Calculated properties

Q: What does LDA give for orthorhombic CuInS (space group Cmme)?
A: The electronic DOS in a window of about ±0.4 eV centered on the Fermi energy is 0.240 states/eV per atom.

Q: What does PBEsol give for rhombohedral Hf2NO (space group R-3m)?
A: The formation enthalpy is -2.09 eV/atom.

Q: What does PBEsol+D3 give for tetragonal LiZn4PBi2 (space group P4/mmm) (remark: doubtful)?
A: The electronic DOS in a window of about ±0.2 eV centered on the Fermi energy is 0.182 states/eV per atom.

Q: What does WC give for CsLaTe2 (space group R-3m) (remark: doubtful: it includes the strain energy of another functional's geometry)?
A: The formation enthalpy is -1.47 eV/atom.

Q: What does r²SCAN give for tetragonal Ru2NbTa (space group P4mm)?
A: The V/N is 15.9 Å³ per atom.

Task: estimate the PBE result for trigonal NbGaCGe (space group P3m1).
Answer: calculated E_gap 0.00 eV

Task: estimate the PBE+D3(BJ) result for monoclinic InS (indium monosulfide) (space group C2/m) (biaxial ε∥ = -1%, (001) plane).
Answer: distance from indium to the furthest atom in its first coordination sphere 2.762 Å and strain perpendicular to the (001) plane 2.339 %

Task: estimate the r²SCAN result for HfGeZrTiO8 (space group I-4) (+0.8% biaxial strain in the (001) plane).
Answer: V/N 10.6 Å³ per atom

Q: What does LAK give for tetragonal Nb2SnBaO6 (space group P4/mmm)?
A: The electronic DOS in a window of about ±0.2 eV centered on the Fermi energy is 0.299 states/eV per atom.

Q: What does EAM (force field) give for sigma-AlTa2 (space group P4_2/mnm) (uniaxial [110] strain of +0.5%)?
A: The energy relative to the unstrained structure is 0.193 meV/atom and the uniaxial stress (+ tensile, − compressive) is 0.671 GPa.

Task: estimate the PBE result for trigonal NiCo2Ir (space group P3m1) (uniaxial [1-100] strain of -0.5%).
Answer: V/N 12.1 Å³ per atom

Q: What does PBE give for wurtzite zinc telluride?
A: The lowest optical phonon frequency at Γ (imaginary shown as negative) is 41.72 cm^-1.

Q: What does PBE give for monoclinic Si2GeSn (space group Pm)?
A: The cell parameter a is 7.132 Å, the b is 4.122 Å, the c is 7.166 Å, the crystal density is 4.133 g/cm³, the mean nearest-neighbour distance is 2.451 Å and the lattice angle β of the conventional cell is 109.2 degrees.

Q: What does PBEsol give for hcp osmium (biaxial ε∥ = +0.75%, (0001) plane)?
A: The lowest optical phonon frequency at Γ (imaginary shown as negative) is 167.4 cm^-1.

Task: estimate the CHGNet 0.3.0 (machine-learned potential) result for La2FeAlO6 (space group P4/mmm).
Answer: V/N 11.7 Å³ per atom

Task: estimate the PBE+SOC result for CuGaSeTe (space group Cm).
Answer: electronic DOS in a window of about ±0.4 eV centered on the Fermi energy 0.433 states/eV per atom